Computed values

With WC, we obtain for the (11-20) surface of In2GaP2Sb (space group P3m1) (8.5 Å film) (remark: doubtful: it includes the strain energy of another functional's geometry) a surface formation energy of 0.45 J/m^2.
With MACE-MPA-0+D3(BJ) (machine-learned potential), we obtain for Li4PCl(11-20) surface (space group R-3m, rhombohedral) (6.3 Å film) a surface formation energy of 0.64 J/m^2.
Calculations on the (110) surface of GeNiSi (space group F-43m) (5.9 Å film) with DFT-LDA (remark: doubtful: it includes the strain energy of another functional's geometry) yield a surface formation energy of 1.35 J/m^2.
With DFT (PBE), we obtain for the (0 1 0) facet of rammelsbergite (NiAs2) (14.4 Å film) (remark: doubtful: it includes the strain energy of another functional's geometry) a surface formation energy of 0.93 J/m^2.